First-principles data

perovskite-type BaTiO3 with 1 W on the Ti sublattice and 1 vacancy on the Ba sublattice per 8 formula units (lowest-energy config. found, stress = 0, SG R3m, pseudocubic a ≤ b ≤ c) was studied in LDA (remark: the same calculation in r2SCAN+rVV10 missed its lab check; the cell is polar, so this may be a frozen ferroelectric's response), where its a-axis soft-mode frequency equals 141 1/cm, its b-axis soft-mode frequency equals 141 1/cm, its polar soft-mode frequency ωSM along c equals 141 1/cm, its fractional soft-mode contribution to ε_ion along a equals 0.32, its relative weight of the soft mode in the phonon part of the permittivity (E ∥ b) equals 0.32 and its fraction of the c-axis ionic permittivity due to the soft mode equals 0.32.
Within DD-PBE0 on HSE06 geometries, a complex of a substitutional F impurity at the C site and a substitutional vanadium impurity at the Si site in 4H-silicon carbide in P63mc (4H polytype, charge +3, spin 1/2, on the quasi-cubic site of C and the quasi-cubic site of Si, about C1 symmetry, nucleus: Si with 4 C at 1.85 to 1.95 Å and 1 V at 2.58 Å, 2.58 Å from the atom with the most spin) is found to have a net spin within the atom's Voronoi cell of 0.009 electrons.
The (C_O + Ti_Hf) complex in baddeleyite-type hafnium oxide (charge -1, spin 1/2, on the O site with 4 Hf at a mean 2.20 Å, about C1 symmetry, nucleus: Hf with 6 O at 2.03 to 2.26 Å and 1 C at 2.34 Å, 2.34 Å from the atom with the most spin) was studied in DD-PBE0 on HSE06 geometries (remark: this charge is never the stable one), where its net spin within the atom's Voronoi cell equals 0.077 electrons.
Within RPBE//rev-vdW-DF2, the reaction SiH2I2* → SiH2I* + I* on Si-terminated IrSi(011) (axes b < a < c) precovered with 7.6 Si per nm² (1.57 nm² cell) (remark: the surface itself rearranges; DFT didn't follow the whole path) is found to have an Ea of the reverse step, with the products adsorbed apart as the reference of 1.20 eV.
Within HISS, a Si vacancy with added 4 H near the interface of Si3N4 on Si(001) (3.8 Å into the Si from interface 1) (remark: one site in one model; the defect moves or rebonds away from this site; includes a wider rearrangement of the stack; the carrier is trapped on other atoms nearby; not checked against measurements) is found to have a ΔE_pass (molecular H2 reference, EF at Si midgap, negative if exothermic) of -3.23 eV.
Within HSE06, V_O with added H near the a-Al2O3/a-SiO2 interface (2.6 Å from interface 1 on the amorphous Al2O3 side) (remark: one site in one model; includes a wider rearrangement of the stack; an unsure charge correction; not checked against measurements) is found to have an Eb(H) at constant q = -1 (vs. free H atom, Eb > 0 means bound) of 3.74 eV and an energy gain on capture of a free H atom (positive if bound), Fermi level at the a-Al2O3 conduction band minimum of 2.88 eV.
interstitial hydrogen in amorphous indium tin zinc oxide (In:Sn:Zn = 1:1:1) (mean across sites, EF at CBM, reservoir ½H2) was studied in DD-PBE0 (remark: a learned potential made the glass; not checked against measurements), where its ΔEf (charge +1) equals -0.71 eV and its E_form at charge -1 (only hydride sites included at charge -1) equals 1.11 eV.
hafnium diffusion along the (11-22)[1-100] symmetric tilt grain boundary in hexagonal close-packed ruthenium was studied in PBEsol (remark: the same calculation in r2SCAN missed its lab check), where its segregation energy from the energetically most favorable site in bulk ruthenium (negative if exothermic) equals -0.57 eV.
Within r2SCAN on r2SCAN+rVV10 geometries, the reaction Si-O + H2 → Si-H + H-O of one molecule with one Si-O bond in amorphous MgSiO3 (at one 1.62 Å bond picked for a low product, with the attacked Si bonded to 4 O, and the leaving O to 1 Si and 2 Mg at angles of 91° and 170° to the bond) (remark: not checked against measurements; a learned potential made the glass; other bonds change too; the search is unsure in glasses with a metal) is found to have an encounter complex energy relative to the infinitely separated molecule and glass of 0.68 eV.
Dissolved Bi in ScAl in Pm-3m (rich limits set by the pure elements or spontaneous vacancies, ignoring other compounds) was studied in PBEsol on r2SCAN geometries (remark: the same calculation in r2SCAN missed its lab check; may not be converged with the cell's size; this route is in doubt), where its Q (V_Sc mechanism, equilibrium, Sc-rich, from the most stable site) equals 4.44 eV and its equilibrium activation energy Q for diffusion via Sc vacancies in the Al-rich limit, measured from its lowest-energy site equals 1.64 eV.
Within RPBE on r2SCAN geometries, substitutional titanium on an ruthenium site in a-Ru50Ti50 (site average) (remark: not checked against measurements; a learned potential made the glass) is found to have an E_sub (vs. bulk Ti and bulk Ru) of 0.16 eV.
Within G0W0@ωB97X-D3(BJ)//ωB97X-D3(BJ), gaseous Rh(acac)(C2H4) (name: (acetylacetonato)(ethylene)rhodium) (remark: not checked against measurements) is found to have an EB of occupied level 19 (numbered from the HOMO, degenerate levels grouped) of 16.2 eV, an EB of occupied level 20 (numbered from the HOMO, degenerate levels grouped) of 16.6 eV, an EB of occupied level 21 (numbered from the HOMO, degenerate levels grouped) of 17.6 eV, an EB of occupied level 22 (numbered from the HOMO, degenerate levels grouped) of 19.1 eV, an EB of occupied level 23 (numbered from the HOMO, degenerate levels grouped) of 19.3 eV and an EB of occupied level 24 (numbered from the HOMO, degenerate levels grouped) of 22.6 eV.